{"compound": "rearranged form of hydroxylated hexagonal La2O3(0001), with OH", "system": "recoil ejection of OH from the surface, kick along the outward normal to the group OH as a whole, which has 2 O-La bonds to the surface and whose O lies 0.76 Å below the highest atom, 1.20 nm² cell at 0 K, one trajectory after a recoil of 6.239 eV", "method": "r2SCAN molecular dynamics", "OH restoring force (t = 54.62 fs) [eV/Å]": 0.59, "OH restoring force (t = 65.12 fs) [eV/Å]": 0.47}